Task: estimate the r2SCAN-D4/SMD//B3LYP-D4 result for H2O2 + GeH2F(SiH3) → H2O + GeH2F(OSiH3) (in water) (undissociated species, c = 1 mol/L, pure H2O as implicit solvent only) (remark: checked against only a few measurements).
Answer: reaction free energy at 25 °C -438.1 kJ/mol